Simulation summary

When Ca2AuGa4Al3 (P-4m2) is calculated with r2SCAN meta-GGA, the CIE 1976 lightness is 80, the colour parameter a* is 0.00, the CIELAB b* is -6 and the C* is 6. When Y3Ni2Ge2 (No. 71) is calculated with r2SCAN meta-GGA, the second-order elastic constant C44 is 24.6 GPa, the second-order elastic constant C55 is 46.4 GPa and the second-order elastic constant C66 is 64.4 GPa. When Pd2InBi (No. 123) is calculated with r2SCAN meta-GGA, the Pd–In nearest-neighbor distance is 2.80 Å and the Pd–Bi nearest-neighbor distance is 3.10 Å. We ran r2SCAN meta-GGA on TiCuIn2 (No. 123) and found that its ⟨V_Bader⟩(Ti) is 12.2 Å3, its ⟨V_Bader⟩(Cu) is 16.5 Å3 and its ⟨V_Bader⟩(In) is 21.2 Å3. We ran r2SCAN meta-GGA on YAu2Ga (No. 166) and found that its Y 4d partial density of states at the Fermi level per eV per Y atom is 0.57, its Au 5d partial density of states at the Fermi level per eV per Au atom is 0.077, its Ga 4s partial density of states at the Fermi level per eV per Ga atom is 0.059 and its Ga 4p partial density of states at the Fermi level per eV per Ga atom is 0.44. When ZrTa5Nb4 (P4/mmm) is calculated with r2SCAN meta-GGA, the DOS at the Fermi level is 1.29 per eV per atom. We ran HSE06 hybrid DFT on KLa2NbO6 (No. 12) and found that its theoretical bandgap energy is 5.3 eV. When CuZnGaSe3 (No. 8) is calculated with HSE06 hybrid DFT, the theoretical min. direct gap is 1.20 eV and the theoretical band gap in the presence of spin-orbit coupling is 1.19 eV. When CrRh2Pt (I-4m2) is calculated with r2SCAN meta-GGA, the absolute value of the spin moment μ_S at the Cr site (SOC included) is 2.86 μ_B. We ran r2SCAN meta-GGA on HfCuIn (No. 63) and found that its ħω_p (intraband, unscreened) is 3.93 eV, its smallest eigenvalue of the unscreened plasma frequency tensor is 3.18 eV, its energy of the lowest-lying plasmon is 13.63 eV, its solar absorptance at zero transmittance is 46 %, its light transmittance τ_v of a 10 nm layer is 21 % and its spectral extent of optical hyperbolicity is 0.00 eV. We ran r2SCAN+U on CoGeF6 (No. 148) and found that its 2p-projected electron count per F site in the occupied bands is 5.6 and its DOS-weighted average of E − E_VBM over occupied F 2p states is -3.90 eV. When Ba2Pd6ZnIn (No. 148) is calculated with r2SCAN meta-GGA, the DOS at the Fermi level is 0.41 per eV per atom.